Simulation summary

When trigonal Pt3Ni4Ge4 [P3m1, no. 156] (uniaxial strain ε = +1.6% along [0001]) is calculated with r²SCAN, the DOS within ~0.4 eV of EF is 0.410 states/eV per atom, the elastic strain energy is 1.024 meV atom⁻¹ and the uniaxial stress σ (positive in tension) is 1.437 GPa.

We ran rVV10 on C9H9NO2 [P-1] (-2.4% biaxial strain in the (001) plane) (remark: doubtful) and found that its hole effective mass (harmonic mean over directions) is 6.852 mₑ.

When orthorhombic Ti2CoIrGe2 [Pmc2_1, no. 26] is calculated with PET-OMat-S (machine-learned potential), the G_Hill is 69.08 GPa, the Hill-averaged Young's modulus is 182.7 GPa, the ν (Hill average) is 0.322, the polycrystalline P-wave velocity is 5.330 km/s, the speed of sound (shear waves, polycrystal) is 2.730 km/s and the elastic-constant Debye temperature TD is 371.7 K.

When a nanosheet of WMoS3Te (biaxially strained in plane by +3.2%) is calculated with optB88-vdW, the average electron effective mass is 0.37 mₑ.

We ran r²SCAN on cubic LuPt2Al [Fm-3m, no. 225] (lattice fixed to that of ScPt2Al) and found that its bulk elastic modulus is 216 GPa.

We ran DFT-LDA on tetragonal Li2CN2 [I4/mmm, no. 139] (-0.5% (001) biaxial strain) and found that its lowest q = 0 optical phonon frequency ν_opt (minus sign if imaginary) is 294.6 1/cm, its direction-averaged optical dielectric constant is 2.844, its n∞ (orientational average) is 1.687 and its birefringence Δn (ne − no) is 0.464.

We ran rev-vdW-DF2 on trigonal NiSn4 [P3_121, no. 152] and found that its DOS within ~0.4 eV of EF is 0.452 states/eV per atom.

We ran RPA@r²SCAN on CO2 [Cc] and found that its E_f is -0.85 eV/atom.